Calculated properties

Task: estimate the r²SCAN result for defect complex V_O + 2 H near the heterointerface of an amorphous HfO2 film on amorphous InGaZn4O7 (a-InGaZn4O7 side of interface 1, d = 0.6 Å) (remark: one site in one model; one charge is only metastable; the same calculation in HSE06 missed its lab check).
Answer: transition level above valence band of amorphous InGaZn4O7 (+2/+1) 3.67 eV